formula & case & theory & remark & interlayer gap d between layers 1 and 2 from the bottom, measured between facing atomic planes [Å] & interlayer gap d between layers 2 and 3 from the bottom, measured between facing atomic planes [Å] & interlayer gap d between layers 3 and 4 from the bottom, measured between facing atomic planes [Å] \\
\hline
a 4-layer stack of GaSe in AbbA BccB CbbC BccB stacking & sites lettered from the bottom, anions in capitals & r2SCAN+rVV10 & - & 3.306 & 3.324 & 3.322 \\
a 4-layer stack of GaS in AbbA CaaC AbbA BaaB stacking & sites lettered from the bottom, anions in capitals & optB86b-vdW & not checked against measurements & 3.126 & 3.121 & 3.158 \\